First-principles data

With r2SCAN + T-matrix and Boltzmann transport, we obtain for substitutional S (S_C) in C (space group Fd3̄m, #227) (neutral) (remark: this method missed its lab check; rough, as it's largely extrapolated to long waves) a lattice thermal conductivity at 300 K (1e21 defects/cm³) of 146 W/(m K).
With r2SCAN + T-matrix and Boltzmann transport, we obtain for Rh on Ga's site in wurtzite GaN (space group P63mc) (charge +2, no free-carrier scattering, 1e20 defects/cm³, averaged over directions) (remark: this method missed its lab check on dopants that give free carriers; the defect's scattering is probably a little low) a lattice thermal conductivity at 300 K (free paths limited by boundaries to 20 nm) of 15.9 W/(m K), a lattice thermal conductivity at 300 K (free paths limited by boundaries to 100 nm) of 34.1 W/(m K) and a lattice thermal conductivity at 300 K (free paths limited by boundaries to 1000 nm) of 67.9 W/(m K).
With HSE06 (partly with r2SCAN force constants) + T-matrix and Boltzmann transport, we obtain for Mn substituting for Si (Mn_Si) in 4H-SiC (space group P6₃mc, #186) (4H polytype, quasi-cubic (k) Si site, charge +1, 2 unpaired electrons, no free-carrier scattering, averaged over directions) (remark: the same calculation in r2SCAN missed its lab check on dopants that give free carriers; the defect's scattering is probably a little low; leaves out scattering by the defect's spin or reorientation; from a small supercell, whose images affect the defect strongly) a lattice thermal conductivity at 300 K (1e17 defects/cm³) of 471 W/(m K), a lattice thermal conductivity at 300 K (1e18 defects/cm³) of 462 W/(m K), a lattice thermal conductivity at 300 K (1e19 defects/cm³) of 401 W/(m K), a lattice thermal conductivity at 300 K (1e20 defects/cm³) of 245 W/(m K) and a lattice thermal conductivity at 300 K (1e21 defects/cm³) of 109 W/(m K).
With HSE06 (partly with r2SCAN force constants) + T-matrix and Boltzmann transport, we obtain for V_P in cubic InP (space group F4̄3m, #216) (charge +1, no free-carrier scattering) (remark: the same calculation in r2SCAN missed its lab check on dopants that give free carriers; the defect's scattering is probably a little low; a lower structure may have been missed; this charge state may not be the stable one) a lattice thermal conductivity at 300 K (1e17 defects/cm³) of 69.8 W/(m K), a lattice thermal conductivity at 300 K (1e18 defects/cm³) of 59.3 W/(m K), a lattice thermal conductivity at 300 K (1e19 defects/cm³) of 35.7 W/(m K) and a lattice thermal conductivity at 300 K (1e20 defects/cm³) of 15.3 W/(m K).
With HSE06 (partly with r2SCAN force constants) + T-matrix and Boltzmann transport, we obtain for Pt substituting for In (Pt_In) in ZnInGaO₄ (space group R3m, #160) (ordered model, charge +1, no free-carrier scattering, 1e20 defects/cm³) (remark: the same calculation in r2SCAN missed its lab check on dopants that give free carriers; the defect's scattering is probably a little low; the real, disordered material conducts heat much less well) a lattice thermal conductivity at 300 K (perpendicular to c) of 25.5 W/(m K) and a lattice thermal conductivity at 300 K (along c) of 18.3 W/(m K).
With HSE06 (partly with r2SCAN force constants) + T-matrix and Boltzmann transport, we obtain for Hf on Al's site in zinc-blende AlAs (space group F-43m) (charge +1, no free-carrier scattering, 1e20 defects/cm³) (remark: the same calculation in r2SCAN missed its lab check on dopants that give free carriers) a lattice thermal conductivity at 300 K (with only the defect's mass change) of 33.0 W/(m K).
With PBEsol (partly with r2SCAN force constants) + T-matrix and Boltzmann transport, we obtain for Be on Ge's site in diamond-cubic Ge (space group Fd-3m) (charge -2, no free-carrier scattering, 1e20 defects/cm³) (remark: the same calculation in r2SCAN missed its lab check on dopants that give free carriers; from a small supercell, whose images affect the defect strongly; the host's gap nearly or wholly closes in this functional) a lattice thermal conductivity at 300 K (with only the defect's mass change) of 43.7 W/(m K) and a lattice thermal conductivity at 300 K (with only the defect's force-constant change) of 43.9 W/(m K).
With r2SCAN + T-matrix and Boltzmann transport, we obtain for interstitial Si in BN (space group F-43m) (neutral, 1e20 defects/cm³) (remark: this method missed its lab check) a lattice thermal conductivity at 300 K (with only the defect's force-constant change, as if it had no mass) of 257 W/(m K).
Calculations on Cu substituting for Ga (Cu_Ga) in beta-Ga₂O₃ (space group C2/m, #12) (octahedral Ga site, neutral, 2 unpaired electrons, 1e20 defects/cm³, averaged over directions) with HSE06 (partly with r2SCAN force constants) + T-matrix and Boltzmann transport (remark: the same calculation in r2SCAN missed its lab check; leaves out scattering by the defect's spin or reorientation) yield a lattice thermal conductivity at 300 K (with only the defect's mass change) of 16.2 W/(m K) and a lattice thermal conductivity at 300 K (with only the defect's force-constant change) of 15.9 W/(m K).
Calculations on a B interstitial (Bᵢ) in beta-Si₃N₄ (charge +1, no free-carrier scattering, 1e20 defects/cm³) with r2SCAN + T-matrix and Boltzmann transport (remark: this method missed its lab check on dopants that give free carriers; the defect's scattering is probably a little low; this method makes the pure crystal's conductivity far too high) yield a lattice thermal conductivity at 300 K (perpendicular to c) of 81.2 W/(m K) and a lattice thermal conductivity at 300 K (along c) of 166 W/(m K).
With PBEsol (partly with r2SCAN force constants) + T-matrix and Boltzmann transport, we obtain for a B interstitial (Bᵢ) in w-AlN (charge +1, no free-carrier scattering, 1e20 defects/cm³, averaged over directions) (remark: the same calculation in r2SCAN missed its lab check on dopants that give free carriers; the defect's scattering is probably a little low) a lattice thermal conductivity at 300 K (with only the defect's force-constant change, as if it had no mass) of 153 W/(m K).
Calculations on P substituting for In (P_In) in ZB InAs (charge +2, no free-carrier scattering, 1e20 defects/cm³) with HSE06 (partly with r2SCAN force constants) + T-matrix and Boltzmann transport (remark: the same calculation in r2SCAN missed its lab check on dopants that give free carriers; the defect's scattering is probably a little low) yield a lattice thermal conductivity at 300 K (free paths limited by boundaries to 20 nm) of 2.75 W/(m K), a lattice thermal conductivity at 300 K (free paths limited by boundaries to 100 nm) of 5.64 W/(m K) and a lattice thermal conductivity at 300 K (free paths limited by boundaries to 1000 nm) of 11.6 W/(m K).
With PBEsol (partly with r2SCAN force constants) + T-matrix and Boltzmann transport, we obtain for a H interstitial (Hᵢ) in cubic BAs (charge -1, no free-carrier scattering) (remark: the same calculation in r2SCAN missed its lab check on dopants that give free carriers; from a small supercell, whose images affect the defect strongly) a lattice thermal conductivity at 300 K (1e17 defects/cm³) of 1240 W/(m K), a lattice thermal conductivity at 300 K (1e18 defects/cm³) of 1130 W/(m K), a lattice thermal conductivity at 300 K (1e19 defects/cm³) of 644 W/(m K), a lattice thermal conductivity at 300 K (1e20 defects/cm³) of 194 W/(m K) and a lattice thermal conductivity at 300 K (1e21 defects/cm³) of 69.2 W/(m K).
Calculations on a Zn interstitial (Znᵢ) in zinc-blende GaP (charge +2, no free-carrier scattering, 1e20 defects/cm³) with r2SCAN + T-matrix and Boltzmann transport (remark: this method missed its lab check on dopants that give free carriers; the defect's scattering is probably a little low) yield a lattice thermal conductivity at 300 K (free paths limited by boundaries to 20 nm) of 5.70 W/(m K), a lattice thermal conductivity at 300 K (free paths limited by boundaries to 100 nm) of 11.5 W/(m K) and a lattice thermal conductivity at 300 K (free paths limited by boundaries to 1000 nm) of 21.6 W/(m K).
Calculations on Ta on Sn's site in rutile SnO2 (space group P42/mnm) (charge +1, no free-carrier scattering, 1e20 defects/cm³, averaged over directions) with PBEsol (partly with r2SCAN force constants) + T-matrix and Boltzmann transport (remark: the same calculation in r2SCAN missed its lab check on dopants that give free carriers; the defect's scattering is probably a little low) yield a lattice thermal conductivity at 300 K (with only the defect's force-constant change) of 33.8 W/(m K).
With PBEsol (partly with r2SCAN force constants) + T-matrix and Boltzmann transport, we obtain for Sr substituting for Al (Sr_Al) in sapphire (Al₂O₃) (charge -1, Sr relaxed off the site, no free-carrier scattering, 1e20 defects/cm³) (remark: the same calculation in r2SCAN missed its lab check on dopants that give free carriers; the defect's scattering is probably a little low) a lattice thermal conductivity at 300 K (perpendicular to c) of 26.0 W/(m K) and a lattice thermal conductivity at 300 K (along c) of 25.9 W/(m K).
Calculations on Sn substituting for Mg (Sn_Mg) in rock-salt MgO (charge +2, no free-carrier scattering, 1e20 defects/cm³) with PBEsol (partly with r2SCAN force constants) + T-matrix and Boltzmann transport (remark: the same calculation in r2SCAN missed its lab check on dopants that give free carriers; the defect's scattering is probably a little low) yield a lattice thermal conductivity at 300 K (with only the defect's force-constant change) of 47.3 W/(m K).
Calculations on Pt substituting for In (Pt_In) in bixbyite In₂O₃ (space group Ia3̄, #206) (S6-symmetric In site, charge +1, no free-carrier scattering) with HSE06 (partly with r2SCAN force constants) + T-matrix and Boltzmann transport (remark: the same calculation in r2SCAN missed its lab check on dopants that give free carriers; the defect's scattering is probably a little low) yield a lattice thermal conductivity at 300 K (1e17 defects/cm³) of 12.8 W/(m K), a lattice thermal conductivity at 300 K (1e18 defects/cm³) of 12.7 W/(m K), a lattice thermal conductivity at 300 K (1e19 defects/cm³) of 12.7 W/(m K), a lattice thermal conductivity at 300 K (1e20 defects/cm³) of 12.1 W/(m K) and a lattice thermal conductivity at 300 K (1e21 defects/cm³) of 8.93 W/(m K).
Calculations on substitutional Pt (Pt_Si) in Si-I (charge +1, 1 unpaired electron, no free-carrier scattering) with r2SCAN + T-matrix and Boltzmann transport (remark: this method missed its lab check on dopants that give free carriers; leaves out scattering by the defect's spin or reorientation; rough, as it's largely extrapolated to long waves; rough, as its electronic state depends on the k-points) yield a lattice thermal conductivity at 300 K (1e21 defects/cm³) of 11.3 W/(m K).
Calculations on V_O in baddeleyite-type HfO₂ (fourfold O site, neutral, 1e20 defects/cm³, axes a < b < c) with r2SCAN + T-matrix and Boltzmann transport (remark: this method missed its lab check; the host's anharmonic force constants fit less well than usual; a lower structure may have been missed; this charge state may not be the stable one) yield a lattice thermal conductivity at 300 K (along a) of 12.5 W/(m K), a lattice thermal conductivity at 300 K (along b) of 13.7 W/(m K) and a lattice thermal conductivity at 300 K (perpendicular to a and b) of 10.6 W/(m K).
With r2SCAN + T-matrix and Boltzmann transport, we obtain for Au on Ga's site in zinc-blende GaAs (space group F-43m) (charge -2, no free-carrier scattering, 1e20 defects/cm³) (remark: this method missed its lab check on dopants that give free carriers; the defect's scattering is probably a little low) a lattice thermal conductivity at 300 K (with only the defect's force-constant change) of 26.8 W/(m K).